DFT results

Within DD-PBE0 on HSE06 geometries, Tc on Ge's site in rutile GeO2 (space group P42/mnm) (charge +1, spin 1, about C2h symmetry, nucleus: Ge with 6 O at 1.87 to 1.95 Å, 3.48 Å from the atom with the most spin, mean of 2 alike) (remark: the ground state is unsure) is found to have a ⁷³Ge quadrupolar coupling constant of 19.5 MHz and a Voronoi spin population of the atom of 0.004 electrons.

a V_O–N pair near the amorphous Al2O3/β-Ga2O3(-201) heterointerface (a-Al2O3 side of interface 2, d = 0.7 Å) was studied in HSE (remark: one site in one model), where its total spin magnetisation in charge state +1 equals 0.00 μ_B, its length of the shortest bond formed by the N atom, with O, charge state +1 equals 1.517 Å and its atomic charge of N in the intrinsic atomic orbital basis, charge state +1 equals -0.57 e.

gas-phase ligand exchange between NiCl2 and Zn(C2H5)2 to form Ni(C2H5)Cl and Zn(C2H5)Cl was studied in collision-limit rate theory on PW6B95-D3(BJ)//ωB97X-D3(BJ) (remark: not checked against measurements; no saddle was found, and the real rate may be far lower; one step's saddle wasn't found in DFT; needs a change of spin, so may be far slower; the pair may be trapped as a complex), where its common logarithm of an upper bound on the second-order rate constant in cm³/molecule/s (100 °C, singlet reaction path, infinite-pressure limit) equals -9.6, its common logarithm of an upper bound on the second-order rate constant in cm³/molecule/s (200 °C, singlet reaction path, infinite-pressure limit) equals -9.5, its common logarithm of an upper bound on the second-order rate constant in cm³/molecule/s (300 °C, singlet reaction path, infinite-pressure limit) equals -9.5 and its common logarithm of an upper bound on the second-order rate constant in cm³/molecule/s (400 °C, singlet reaction path, infinite-pressure limit) equals -9.4.

Bi replacing Al in alpha-alumina (charge -1, spin 1/2, about C3 symmetry, nucleus: Al with 6 O at 1.88 to 1.99 Å, 3.2 Å from the atom with the most spin) was studied in HSE (remark: the isotropic part lacks core polarization), where its smallest-magnitude principal component of A(²⁷Al) equals -1.70 MHz, its intermediate-magnitude principal value of the ²⁷Al hyperfine tensor equals -1.70 MHz and its largest-magnitude principal value of the ²⁷Al hyperfine tensor equals 4.75 MHz.

The bismuth–vacancy pair (E center) (V_Ge–Bi_Ge) in diamond-cubic germanium (space group Fd-3m) (at the measured lattice, charge 0, spin 1/2, about Cs symmetry, nucleus: Ge with 3 Ge at 2.47 to 2.50 Å, with the most spin, mean of 2 alike) was studied in r2SCAN on HSE06 geometries (remark: probably depends on the cell's size; sensitive to the k-mesh; rough, as it's sensitive to the k-mesh; the isotropic part lacks core polarization), where its a_iso(⁷³Ge) equals -89.9 MHz and its ⁷³Ge anisotropic hf coupling A_aniso (A∥ = A_iso + 2A_aniso) equals -7.99 MHz.

Within rev-vdW-DF2, WCl5(g) + 5 HI(g) = W(s) + (5/2) I2(g) + 5 HCl(g) (remark: this method missed its lab check, putting depositions too far uphill) is found to have an electronic energy change of the reaction, ΔE of 0.75 eV, a Gibbs free energy change at 200 °C for gaseous reactants and products each at 1 bar of 0.05 eV, a Gibbs free energy change at 300 °C for gaseous reactants and products each at 1 bar of -0.12 eV and a Gibbs free energy change at 400 °C for gaseous reactants and products each at 1 bar of -0.28 eV.

O interstitial near the Ge(001) interface with Al2O3 (0.5 Å into the Ge from interface 2, the lower (001) face of Ge against Al2O3, bonded to 3 Ge at charge 0, bonded to 1 Al + 2 Ge at charge -2, Fermi level at the VBM of Ge, against O2 molecules) was studied in HISS (remark: one site in one model; includes a wider rearrangement of the stack; the defect moves or rebonds away from this site; not converged with the cell's size; not checked against measurements), where its formation energy, charge state -1 equals -0.85 eV.

The recoil ejection of SiI from the surface of Si(100)(2×1) with H–Si–Si–H dimers after replacement of H by I to a coverage of 3.4 × 10¹⁴ atoms/cm² (kick along the outward normal to the group SiI as a whole, which has 3 Si-Si bonds to the surface and whose Si lies 2.27 Å below the highest atom, 1.18 nm² cell at 0 K, one trajectory after a recoil of 31.27 eV, the departing fragment being the kicked atoms with any ligands that hung on them, less any that have broken away) was studied in r2SCAN molecular dynamics, where its F_restore on the departing fragment, t = 8.52 fs equals 3.35 eV/Å, its F_restore on the departing fragment, t = 17.23 fs equals 4.50 eV/Å, its F_restore on the departing fragment, t = 26.04 fs equals 3.73 eV/Å, its F_restore on the departing fragment, t = 34.98 fs equals 2.59 eV/Å, its F_restore on the departing fragment, t = 44.04 fs equals 1.84 eV/Å and its F_restore on the departing fragment, t = 53.25 fs equals 1.72 eV/Å.